Simulation summary

At the transition-state theory on rev-vdW-DF2 with r2SCAN+rVV10's prefactor level, a single tantalum adatom on a bare TiC(100) surface (remark: the same calculation in r2SCAN+rVV10 missed its lab check on barriers) shows a single-path hopping rate in the most favorable direction at 25 °C of 2.5e-05 s⁻¹, a single-path hopping rate in the most favorable direction at 100 °C of 0.082 s⁻¹, a single-path hopping rate in the most favorable direction at 250 °C of 840 s⁻¹ and a single-path hopping rate in the most favorable direction at 400 °C of 140000 s⁻¹.

According to r2SCAN+rVV10, an N atom (in C8H24HfN4; bonded to 2 C and Hf, and to Si of the surface) of reacted Hf(NMe2)4 (turned into C8H24ClHfN4 (with Cl from the slab, on Si)) on Si0.5Ge0.5(100)-(2×1), with one Cl on each dimer atom (coverage 0.82 per nm²) (remark: one random arrangement of the alloy; other products may be lower) has a shortest N-C bond distance of 1.48 Å, a distance from N to its farthest bonded C neighbor of 1.49 Å, a N-Hf bond distance of 2.54 Å, an adsorbate–surface N–Si bond length of 1.82 Å and a vertical offset Δz from the highest non-H atom of the pre-adsorption surface of -0.4 Å.

According to LAK with a full core hole on r2SCAN geometries, an O atom (neighbours Ga at 1.86 Å (which has 4 O), Ga at 1.90 Å (5 O), Ga at 1.99 Å (5 O)) in amorphous Ga-Zn mixed oxide with a molar Ga-to-Zn ratio of 5:1 (no defects, quench #5, broadening = 1 eV, energy calibrated to expt. ZnO peak) (remark: such values missed their lab check; a learned potential made the glass) has a leading-edge position of the O K-edge XAS at σ_abs = 0.25 Mb of 532.99 eV, a centre of gravity of the oxygen K-edge X-ray absorption spectrum over 528–548 eV of 538.72 eV, an O K-edge XAS peak position (1st of 4 peaks) of 534.5 eV, a photon energy of O K-edge absorption peak 2 of 4 of 536.4 eV, an O K-edge XAS peak energy E_peak (3rd of 4) of 540.2 eV and an E_peak (O K-edge XAS, peak 4 of 4) of 542.9 eV.

According to DD-PBE0 on HSE06 geometries, a pair made of Zr on the Hf site and a missing O atom in monoclinic HfO2 [P21/c] (charge -1, spin 1/2, on the O site with 4 Hf at a mean 2.20 Å, about C1 symmetry, nucleus: Hf with 6 O at 2.05 to 2.25 Å, 3.36 Å from the atom with the most spin) has a Voronoi spin population of the atom of 0.070 electrons.

At the RPBE//rev-vdW-DF2 level, the elementary step Al(CH3)3* → Al(CH3)2* + CH3* on RhAl(110) (Al/Rh termination) precovered with 3.0 CH2CHCH2 per nm² (slab cell with a surface area of 1.01 nm²) (remark: the barrier may be too high, as the path starts above the reactants' lowest state; the saddle has no imaginary mode on a rigid slab; the layer rearranges into a higher form than its reference, and a lower one may exist; the clean surface's value is doubtful) shows a change in transition-state energy from the clean surface, with both energies relative to the gas of 1.68 eV.

According to optB88-vdW//rev-vdW-DF2, dissociation of adsorbed SiHBr into SiBr* and H* on Si-terminated Mo5Si3(110) (remark: the same calculation in rev-vdW-DF2 missed its lab check) has an intrinsic activation energy of the surface step, from the adsorbed reactant of 0.64 eV.

According to ωB97M-V/SMD//B3LYP-D4, the splitting of the silicon model compound Si(SiH3)2(OH)-SiH3 at the Si-Si bond by the OH⁻ anion in water (6 extra explicit H2O, [etchant] = 1 M, associative pathway) (remark: this method missed its lab check) has a Gibbs free energy of the product complex relative to the separated reactants at 25 °C of -96.7 kJ mol⁻¹.

According to r2SCAN + T-matrix and Boltzmann transport, Ta on Al's site in AlSb [F-43m] (neutral, 2 unpaired electrons) (remark: this method missed its lab check; leaves out scattering by the defect's spin or reorientation) has a n_defect for a 10% reduction in κL at 300 K of 3.3e+18 cm^-3 and a n_defect for a 50% reduction in κL at 300 K of 4.8e+19 cm^-3.

At the GGA-PBEsol level, BaTiO3 perovskite (equilibrium R3m lattice, pseudocubic axes a, b, c from shortest to longest) (remark: the same calculation in r2SCAN+rVV10 missed its lab check; the cell is polar, so this may be a frozen ferroelectric's response) shows a soft-mode fraction of the ionic dielectric constant along a of 0.25 and a fraction of the b-axis ionic permittivity due to the soft mode of 0.25.

At the PBEsol on r2SCAN geometries level, an extra Ti atom in amorphous In2O3 (charge +4, mean over cells) (remark: not checked against measurements; a learned potential made the glass; may be too low, as a lower state was found; a lower path may be missing) shows a migration barrier over 10 Å from the lowest-energy site of 2.71 eV.

At the HSE06-D3(BJ) on r2SCAN+rVV10 geometries level, the HfSSe-on-GaSe bilayer, AbbA AcB stacked, with the HfSSe layer ordered Se-Hf-S upward (sites labeled bottom to top, uppercase for anions and lowercase for cations, strained to the same lattice parameter) (remark: not checked against measurements; sensitive to the layer spacing, which this method didn't relax) shows an energy difference from the AbbA BaC stacking order of 98.72 meV per unit cell.

According to RPBE ΔSCF on r2SCAN+rVV10 geometries, a surface Ru atom (bonded to 9 Ru, and to N and Zr of the adsorbate; 0.2 Å above the adsorbate-free surface's top heavy atom; one of 2 alike) beside intact adsorbed Zr(NEtMe)4 on clean Ru(0001) surface (adsorbed at an areal density of 0.63/nm²) (remark: its lab check passed, but had no case like this) has an EB(Ru 3d5/2) (EF = 0, calibrated to one experimental line) of 279.73 eV and an EB(Ru 3d5/2) − EB(substrate Ru 3d5/2) of -0.27 eV.